Calculated properties

At the MACE-MPA-0 (machine-learned potential) level, Ir6NiRu (space group Cmmm) (-1.2% biaxial strain in the (001) plane) shows an elastic strain energy of 9.943 meV/atom and a half-trace of the in-plane stress tensor (compression negative) of -9.558 GPa.
At the MEAM (force field) level, MnFe6Co (space group P4/mmm) (+1.5% uniaxial strain along [001], other dimensions held) shows an elastic strain energy of 1.946 meV/atom and an applied uniaxial stress (σ > 0 for tension) of 3.473 GPa.
At the r2SCAN+D3(BJ) level, Bi4Te4SeS (space group P2/m) (uniaxial [010] strain of -2.25%) shows an elastic strain energy of 3.252 meV/atom and an applied uniaxial stress (σ > 0 for tension) of -1.421 GPa.
At the SCAN+rVV10 level, HfZrSn2S8 (space group P2/m) (+4.5% shear strain between [100] and [010]) shows an elastic strain energy of 6.507 meV/atom and a shear stress τ of 1.955 GPa.
At the PET-MAD-S 1.6 (machine-learned potential) level, CaYZn2Ga2 intermetallic (space group P-3m1) (+2% equibiaxial strain in (0001)) shows an elastic strain energy of 7.153 meV/atom and a half-trace of the in-plane stress tensor (compression negative) of 2.715 GPa.
According to PBEsol, KRbC2O2 (space group Cmcm) (uniaxial [010] strain of -1.5%) has an elastic strain energy of 1.230 meV/atom and an applied uniaxial stress (σ > 0 for tension) of -1.378 GPa.
At the PBEsol level, SrHOF (space group P63mc) (under +1.5% shear between [1-100] and [11-20]) shows an elastic strain energy of 0.180 meV/atom and a shear stress τ of 0.292 GPa.
At the PBEsol level, GaInPSb (space group R3m) (under uniaxial strain of +3% in the [11-20] direction, other dimensions fixed) shows an elastic strain energy of 6.238 meV/atom and an applied uniaxial stress (σ > 0 for tension) of 2.474 GPa.
At the PET-OMat-S (machine-learned potential) level, HfTiTa2Si8 (hafnium titanium tantalum silicide) (space group P2) (under +6.75% shear between [001] and [010]) shows an elastic strain energy of 19.48 meV/atom and a shear stress τ of 6.232 GPa.
At the HSE06 level, La2Pd4Al3Si (lanthanum palladium aluminum silicide) (space group P-4m2) (biaxially strained by +2.4% in the (100) plane, cell otherwise fixed) shows an elastic strain energy of 14.79 meV/atom and a half-trace of the in-plane stress tensor (compression negative) of 5.038 GPa.
At the PET-MAD-S 1.6 (machine-learned potential) level, InGaAl2Sb4 (space group P222) (+2.25% shear strain between [010] and [100]) shows an elastic strain energy of 0.851 meV/atom and a shear stress τ of 0.506 GPa.
At the PET-OMAD-S (machine-learned potential) level, TaNbN (space group Cm) (-1.5% biaxial strain in the (001) plane) shows an elastic strain energy of 6.809 meV/atom and a half-trace of the in-plane stress tensor (compression negative) of -5.646 GPa.
According to PBEsol, SnTa4C2Se (space group P-6m2) (uniaxial [1-100] strain of +1.5%) (remark: doubtful) has an elastic strain energy of 2.293 meV/atom.
At the MACE-MPA-0 (machine-learned potential) level, CrS (chromium sulfide) (space group P63/mmc) (-1.2% equibiaxial strain in (0001)) (remark: doubtful: it relaxed to a cell whose proportions differ from the given one's by over 8%) shows an elastic strain energy of 2.520 meV/atom and a half-trace of the in-plane stress tensor (compression negative) of -2.361 GPa.
At the GFN1-xTB (tight binding) level, B2PAs (space group P3m1) (+2.4% biaxial strain in the (0001) plane) shows an elastic strain energy of 17.74 meV/atom and a half-trace of the in-plane stress tensor (compression negative) of 8.968 GPa.
According to PBEsol, rock-salt CaO (space group Fm-3m) (uniaxial [110] strain of -1.2%) has an elastic strain energy of 1.220 meV/atom and an applied uniaxial stress (σ > 0 for tension) of -2.373 GPa.